Calculated properties

AgCu2TeS (space group P21/m, #11) | r2SCAN meta-GGA | field gradient Vzz (Ag) -4.39 ×10²¹ V/m² | field gradient's asymmetry (Ag) 0.04 | field gradient Vzz (Te) -13.1 ×10²¹ V/m² | field gradient's asymmetry (Te) 0.43 | field gradient Vzz (S) 1.73 ×10²¹ V/m² | field gradient's asymmetry (S) 0.19
K3Zn2PdF9 (space group P-3m1) | r2SCAN meta-GGA | electron effective mass 3.00 electron masses